Simulation summary

I-42m Cu2HgSiTe4(001)/P4mm barium titanate (100)
functional: r²SCAN+rVV10 with HSE06 band edges
valence band offset Ev(film) − Ev(substrate): 2.85 eV
conduction band offset Ec(film) − Ec(substrate): 0.257 eV